dimercury oxide [C2/c]; hybrid DFT (HSE06); computed band gap 0.56 eV
LiCoNbO$_4$ [P2$_1$2$_1$2$_1$]; r2SCAN+U; formation energy -2.40 eV/atom
dilithium nickel tetrafluoride [Imma]; DFT (r2SCAN); largest atomic moment 1.71 μB; magnetisation 0.00 T; lead of parallel spins over the best other order -1 meV per magnetic atom
Sr$_2$MnO$_3$(OH) [P2$_1$]; r2SCAN+U+rVV10; magnetic moment 0.00 μB/atom
Al$_3$Cr$_5$O$_{12}$ [R3]; r2SCAN+U; density 4.78 g/cm³
thallium bismuth disulfide [R$\bar{3}$m]; r2SCAN+rVV10; computed least direct gap 0.60 eV [observed: band gap 0.4 eV]
La$_2$AgHg$_3$ [P6/mmm]; DFT (r2SCAN); magnetic moment 0.03 μB/atom
Be$_2$P$_3$O$_6$F$_7$ [R32]; DFT (r2SCAN); formation energy -2.80 eV/atom